{"compound": "Cr2SnTeO8", "space_group": "No. 65", "system": "at 600 K", "method": "r2SCAN+U", "κph [W m⁻¹ K⁻¹]": 15, "isotopically pure lattice thermal conductivity [W m⁻¹ K⁻¹]": 16, "lattice contribution to the thermal conductivity with 100 nm grains [W m⁻¹ K⁻¹]": 10, "phononic thermal diffusivity [mm²/s]": 4.5, "CV per unit volume [MJ/(m³ K)]": 3.46, "heat-capacity-weighted anharmonic phonon linewidth as a percentage of frequency": 1.6}
{"compound": "K2SiAs2", "space_group": "Ibam", "method": "r2SCAN + SOC", "intrinsic S at T = 900 K (DOS scattering model) [μV K⁻¹]": -162}
{"compound": "podlesnoite (BaCa2(CO3)2F2)", "method": "DFT (r2SCAN)", "main Raman peak position [cm^-1]": 1082, "area fraction of the most intense Raman line in per cent": 20, "Raman efficiency (strongest line) [×10⁻⁹ per cm per sr]": 26, "total Raman scattering efficiency [×10⁻⁹ per cm per sr]": 130, "isotropic average of the electronic dielectric tensor": 2.57}
{"compound": "Zn2MnO4", "space_group": "No. 95", "system": "at 600 K", "method": "r2SCAN+U", "frequency at 50% cumulative lattice thermal conductivity [cm^-1]": 57, "frequency at 90% cumulative lattice thermal conductivity [cm^-1]": 97}